{"formula": "Be32NiTe32", "sg": "R3m", "xc": "r2SCAN", "volume [Å³ per atom]": 22.4}
{"formula": "N11Si6Y3", "sg": "P4bm", "case": "B replacing Si (B_{Si})", "xc": "derived from HSE06, and from the study of a defect (r2SCAN, against HSE06's band edges, with one trapped carrier's self-interaction removed)", "depth of the dopant acceptor level from the nearest band edge [eV]": 0.77}
{"formula": "Ba-Zn compound Ba5Zn3", "sg": "I4/mcm", "xc": "PBEsol", "volume [Å³ per atom]": 38.0}
{"formula": "PtTe15O48", "sg": "R-3", "xc": "r2SCANh", "remark": "the magnetic order is undecided", "site magnetic moment (max.) [μ_B]": 0.51, "net magnetization [T]": 0.03}
{"formula": "SiSe2", "sg": "I-43m", "xc": "r2SCAN", "magnetization M [Bohr magnetons per atom]": 0.00}
{"formula": "B4HfO8(101) surface", "sg": "C2/c", "xc": "r2SCAN", "surface energy σ [J m⁻²]": 0.89}
{"formula": "niobium chromium boride Nb14CrB30", "sg": "P6/mmm", "case": "non-spin-polarized", "xc": "r2SCAN", "volume [Å³ per atom]": 9.1}
{"formula": "W-Mo-Re compound WMo7Re", "sg": "C2/m", "xc": "r2SCAN", "B_0 [GPa]": 288}
{"formula": "CsAsO3", "sg": "Pbcm", "xc": "r2SCAN+rVV10", "B_0 [GPa]": 31}
{"formula": "Ag2ZnBe3Al2Te8", "sg": "P-4", "xc": "HSE06", "hole Fermi surface complexity factor (HSE06)": 1.5, "HSE06 hole effective mass along the lightest direction [m_e]": 0.48, "HSE06-calculated hole mass m_h along the highest-mass direction [m_e]": 0.53, "minimum same-k energy spacing between the topmost valence band and the next near the valence band maximum in HSE06 [eV]": 0.01, "assured HSE06 complexity factor for holes": 1.5, "assured DOS mass m_d* for holes from HSE06 [m_e]": 0.69}
{"formula": "PtZn3", "sg": "Pmmn", "xc": "r2SCAN", "volumetric mass density [g/cm3]": 11.58, "signed distance to the hull of all other phases (positive above) [meV per atom]": 16, "E_coh [eV atom⁻¹]": 2.95, "DOS at the Fermi level [per eV per atom]": 0.27}
{"formula": "ordered Hf0.5Zr0.5SiO4", "sg": "I-4m2", "case": "S replacing Si (S_{Si})", "xc": "r2SCAN, against HSE06's band edges", "donor level below the CBM [eV]": 2.61, "acceptor level position above E_v [eV]": 4.78, "min(E_T − E_V, E_C − E_T) for the deepest defect level [eV]": 2.61}
{"formula": "As2I9Sb", "sg": "P1", "case": "Ge replacing As (Ge_{As})", "xc": "the study of a defect (r2SCAN+rVV10, against HSE06's band edges, with one trapped carrier's self-interaction removed)", "mid-gap defect formation energy in the most favourable chemical-potential limit [eV]": -0.12}
{"formula": "rubidium silver palladium telluride Rb2Ag2PdTe3", "sg": "P2_1/m", "xc": "r2SCAN+rVV10", "formation enthalpy [eV atom⁻¹]": -0.60}
{"formula": "indium oxyhydroxide", "sg": "Pmn2_1", "xc": "HSE06+D3", "magnetization M [Bohr magnetons per atom]": 0.00}
{"formula": "titanium vanadium cobalt oxide Ti3VCo2O", "sg": "Fd-3m", "xc": "PBEsol", "theoretical E_gap [eV]": 0.00}
{"formula": "As17H17S23", "sg": "P1", "xc": "r2SCAN", "optical dielectric constant calculated with r2SCAN": 4.50}
{"formula": "Co-Ni-Sn compound Co2NiSn3", "sg": "P6/mmm", "xc": "r2SCAN", "volumetric mass density [g/cm3]": 8.62, "signed distance to the hull of all other phases (positive above) [meV per atom]": 55, "E_coh [eV atom⁻¹]": 3.96, "DOS at the Fermi level [per eV per atom]": 0.55}
{"formula": "Ca-Pd-Al compound Ca2Pd7Al", "sg": "P4/mmm", "case": "(115) surface", "xc": "r2SCAN", "electron work function [eV]": 3.91}
{"formula": "cesium gallium thorium telluride CsGa3Th3Te3", "sg": "C2/m", "xc": "r2SCAN+rVV10", "B_0 [GPa]": 40}
{"formula": "Ni-Pt compound Ni13Pt11", "sg": "P-3m1", "case": "(0001) surface", "xc": "r2SCAN", "surface energy σ [J m⁻²]": 1.67}
{"formula": "LiMn2Si2Te6", "sg": "R3", "xc": "r2SCAN", "volumetric mass density [g/cm3]": 5.15, "signed distance to the hull of all other phases (positive above) [meV per atom]": 31, "E_coh [eV atom⁻¹]": 3.23, "DOS at the Fermi level [per eV per atom]": 0.15}
{"formula": "ordered NaMg2Ga0.5Al0.5Te4", "sg": "P1", "xc": "the study of doping limits (r2SCAN+rVV10, against HSE06's band edges)", "p-type Fermi-level pinning energy above the valence-band maximum [eV]": 1.11, "n-type dopability limit below the conduction-band minimum (CBM) [eV]": 0.94, "min(n-type doping limit below CBM, p-type doping limit above VBM) [eV]": 0.94}
{"formula": "Ac6P5RbTe2", "sg": "P6_3/mmc", "xc": "HSE06", "formation enthalpy [eV atom⁻¹]": -1.68}